Simulation summary

We ran rev-vdW-DF2 on silicon phosphide (SiP) [C2/m] and found that its relative energy vs. the Cmc21 polymorph is -1.450 meV per atom.